DFT results

| compound | case | theory | remark | equilibrium defect charge state at the electrode's Fermi level [e] | Bader electrons gained by the electrode from the defect | atoms-in-molecules (AIM) net charge on the hydrogen atom [e] | shortest bond distance from the H atom, to a neighboring Hf [angstrom] |
|---|---|---|---|---|---|---|---|
| substitutional H on the O site in the TiN(001)/m-HfO2(010)/TiN(001) MIM stack, O-rich by 3.7 per nm² | distance to the outermost electrode plane 10.0 Å, interface 1, in HfO2 (monoclinic), coordination 3 Hf, sheet density 9.4×10¹³ cm⁻² | DFT-r2SCAN | one site in one model | 1 | 0.57 | -0.64 | 2.11 |